Simulation summary

Within TPSS, SrMgC2O6 (space group No. 26) is found to have a m_e* of 2.01 m_0. A 2D sheet of W3MoS6Se2 (space group No. 8) (2 ML) was studied in PBE+D3(BJ), where its m_e* equals 0.55 m_0. BaSrTiHfO6 (space group No. 82) was studied in PBEsol (remark: doubtful), where its m_e* equals 0.67 m_0. Within PBE+D3(BJ), MoSeTe (space group No. 51) is found to have a m_e* of 0.67 m_0. the hafnium zirconium sulfide Hf2ZrS6 (space group No. 12) was studied in vdW-DF-C09 (remark: doubtful), where its m_e* equals 0.54 m_0. Mg2TiSnO6 (space group R3) was studied in PBEsol, where its m_e* equals 0.79 m_0. Within LAK, Bi4S4BrCl3 (space group No. 6) is found to have a m_e* of 0.60 m_0. Within AM05, Al2PAs (space group No. 160) is found to have a m_e* of 0.32 m_0. Within PBEsol, CsTlClBr (space group No. 99) (remark: doubtful) is found to have a m_e* of 0.42 m_0. Within r2SCAN+D3(BJ)-ATM, a 2D sheet of CaBiS2F (space group No. 129) (thickness 1 layer) is found to have a m_e* of 0.11 m_0. Within PBE, NbOBrI (space group No. 5) is found to have a m_e* of 0.82 m_0. the indium gallium sulfide InGaS2 (space group No. 164) was studied in r2SCAN+rVV10, where its m_e* equals 0.20 m_0.